Calculated properties

MgHgS2 (P3m1), sulfur self-interstitial, Δμ at the growth limit of lowest defect ΔHf
functional: r2SCAN with HSE06 band edges
remark: further charges may be stable
formation energy in the +2 charge state with the Fermi level at the valence band maximum: 0.31 eV
formation energy in the +1 charge state with the Fermi level at the valence band maximum: 0.82 eV
formation energy in the 0 charge state with the Fermi level at the valence band maximum: 1.30 eV
formation energy in the -1 charge state with the Fermi level at the valence band maximum: 3.73 eV
formation energy in the -2 charge state with the Fermi level at the valence band maximum: 5.42 eV

sodium tetrahydroborate (P4_2/nmc), copper interstitial defect, Δμ at the growth limit of lowest defect ΔHf
functional: r2SCAN with HSE06 band edges
remark: further charges may be stable
formation energy in the +3 charge state with the Fermi level at the valence band maximum: -3.77 eV
formation energy in the +2 charge state with the Fermi level at the valence band maximum: -3.04 eV
formation energy in the +1 charge state with the Fermi level at the valence band maximum: -2.11 eV
formation energy in the 0 charge state with the Fermi level at the valence band maximum: 4.08 eV
formation energy in the -1 charge state with the Fermi level at the valence band maximum: 10.00 eV

hafnium titanate (P2/c), titanium self-interstitial, Δμ at the growth limit of lowest defect ΔHf
functional: r2SCAN with HSE06 band edges
remark: further charges may be stable
formation energy in the +4 charge state with the Fermi level at the valence band maximum: -10.92 eV
formation energy in the +3 charge state with the Fermi level at the valence band maximum: -7.67 eV
formation energy in the +2 charge state with the Fermi level at the valence band maximum: -4.13 eV
formation energy in the +1 charge state with the Fermi level at the valence band maximum: -0.36 eV
formation energy in the 0 charge state with the Fermi level at the valence band maximum: 3.51 eV

Cd2SiAs4 (Pnma), hydrogen interstitial defect, Δμ at the growth limit of lowest defect ΔHf
functional: r2SCAN with HSE06 band edges
formation energy in the +1 charge state with the Fermi level at the valence band maximum: 1.46 eV
formation energy in the -1 charge state with the Fermi level at the valence band maximum: 1.78 eV

MgHg2S3 (Cmc2_1), magnesium vacancy, Δμ at the growth limit of lowest defect ΔHf
functional: r2SCAN+rVV10 with HSE06 band edges
remark: further charges may be stable
formation energy in the +4 charge state with the Fermi level at the valence band maximum: -0.88 eV
formation energy in the +2 charge state with the Fermi level at the valence band maximum: -0.06 eV
formation energy in the +1 charge state with the Fermi level at the valence band maximum: 1.08 eV
formation energy in the 0 charge state with the Fermi level at the valence band maximum: 1.60 eV
formation energy in the -2 charge state with the Fermi level at the valence band maximum: 3.62 eV

CdGaSbSe (R3m), gallium-on-cadmium antisite, Δμ at the growth limit of lowest defect ΔHf
functional: r2SCAN+rVV10 with HSE06 band edges
formation energy in the +1 charge state with the Fermi level at the valence band maximum: -0.03 eV
formation energy in the 0 charge state with the Fermi level at the valence band maximum: 0.93 eV
formation energy in the -1 charge state with the Fermi level at the valence band maximum: 2.22 eV

Sr9Cu2Zn4O14 (C2/m), hydrogen interstitial defect, Δμ at the growth limit of lowest defect ΔHf
functional: r2SCAN with HSE06 band edges
formation energy in the +1 charge state with the Fermi level at the valence band maximum: -0.99 eV
formation energy in the -1 charge state with the Fermi level at the valence band maximum: 3.95 eV

Cu2CdGeSe2S2 (Fmm2), selenium vacancy, Δμ at the growth limit of lowest defect ΔHf
functional: r2SCAN with HSE06 band edges
remark: further charges may be stable
formation energy in the 0 charge state with the Fermi level at the valence band maximum: 1.31 eV

MgZnSe2 (P-4m2), fluorine dopant on a selenium site, Δμ at the growth limit of lowest defect ΔHf
functional: r2SCAN+rVV10 with HSE06 band edges
formation energy in the +1 charge state with the Fermi level at the valence band maximum: -0.32 eV
formation energy in the -1 charge state with the Fermi level at the valence band maximum: 4.45 eV

cubic yttrium(III) oxide (Ia-3), nitrogen dopant on an oxygen site, Δμ at the growth limit of lowest defect ΔHf
functional: r2SCAN with HSE06 band edges
formation energy in the +3 charge state with the Fermi level at the valence band maximum: -2.27 eV
formation energy in the +2 charge state with the Fermi level at the valence band maximum: -1.15 eV
formation energy in the 0 charge state with the Fermi level at the valence band maximum: 2.06 eV
formation energy in the -1 charge state with the Fermi level at the valence band maximum: 4.51 eV

Ag2HgSnTe2S2 (C2), hydrogen interstitial defect, Δμ at the growth limit of lowest defect ΔHf
functional: r2SCAN+rVV10 with HSE06 band edges
formation energy in the +1 charge state with the Fermi level at the valence band maximum: 0.60 eV
formation energy in the 0 charge state with the Fermi level at the valence band maximum: 1.24 eV
formation energy in the -1 charge state with the Fermi level at the valence band maximum: 2.42 eV

strontium zirconium oxide (Pnma), fluorine dopant on an oxygen site, 4c position, (x, y, z) = (0.48, 0.25, 0.57), growth chemical potentials minimizing the defect's E_form
functional: r2SCAN with HSE06 band edges
remark: further charges may be stable
formation energy in the +1 charge state with the Fermi level at the valence band maximum: -3.90 eV

Cu2BeSiSe4 (I-42m), Ni on Cu's site, in the growth that favours it most
functional: r2SCAN with HSE06 band edges
remark: further charges may be stable
formation energy in the +1 charge state with the Fermi level at the valence band maximum: 1.14 eV
formation energy in the 0 charge state with the Fermi level at the valence band maximum: 1.07 eV
formation energy in the -1 charge state with the Fermi level at the valence band maximum: 2.54 eV

Zn2TeSe (Cm), selenium-on-tellurium antisite, 2a site (0.68, 0, 0.54), most favorable growth conditions for the defect
functional: r2SCAN+rVV10 with HSE06 band edges
formation energy in the 0 charge state with the Fermi level at the valence band maximum: 0.12 eV

wurtzite boron monophosphide, lithium interstitial defect, Δμ at the growth limit of lowest defect ΔHf
functional: r2SCAN with HSE06 band edges
formation energy in the +1 charge state with the Fermi level at the valence band maximum: 1.39 eV
formation energy in the 0 charge state with the Fermi level at the valence band maximum: 3.04 eV

La2ScAlO6 (P2_1/c), hydrogen interstitial defect, Δμ at the growth limit of lowest defect ΔHf
functional: r2SCAN with HSE06 band edges
formation energy in the +1 charge state with the Fermi level at the valence band maximum: -1.17 eV
formation energy in the -1 charge state with the Fermi level at the valence band maximum: 6.52 eV